Simulation summary

monoclinic BaPbS2 (space group #6) / DFT (r2SCAN) / electron effective mass: 0.33 electron masses
orthorhombic Mg2CdZn2Te5 (space group #44) / DFT (PBEsol) / electron effective mass: 0.11 electron masses
tetragonal Cu2ZnI4 (space group #121) / MS2 / electron effective mass: 0.25 electron masses
Lu4Se5S (space group P-1) / hybrid DFT (HSE06) / electron effective mass: 0.36 electron masses
tetragonal NaAlI4 (sodium aluminum iodide) (space group #82) / N12 / electron effective mass: 0.62 electron masses
Sc2O2BrI (space group P4mm) / r2SCAN+D3(BJ) / electron effective mass: 3.25 electron masses
trigonal Sn4S6TeSe (space group #156) / rVV10 / electron effective mass: 0.39 electron masses
trigonal CsKLi2Te2 (space group #164) / DFT (LDA) / electron effective mass: 0.24 electron masses
tetragonal HfPb2SiO8 (space group #119) / DFT (r2SCAN) / electron effective mass: 0.26 electron masses
tetragonal LiAgAl2S4 (space group #121) / DFT (PBEsol) / electron effective mass: 0.28 electron masses
orthorhombic Li4Be4AsP3 (space group #44) / DFT (PBEsol) / electron effective mass: 0.26 electron masses
tetragonal CsLiSe (space group #129) / DFT (LDA) (remark: doubtful) / electron effective mass: 0.57 electron masses
tetragonal ZnTl2SiP4 (space group #121) / r2SCAN+SOC (remark: doubtful) / electron effective mass: 0.14 electron masses
orthorhombic CsKPt3Se4 (space group #42) / DFT (r2SCAN) / electron effective mass: 0.75 electron masses
monoclinic Cs2Cd2SnTe4 (space group #12) / DFT (PBEsol) (remark: doubtful) / electron effective mass: 0.33 electron masses
rhombohedral Pb2Zn4S5Se (space group #160) / DFT (LDA) / electron effective mass: 0.74 electron masses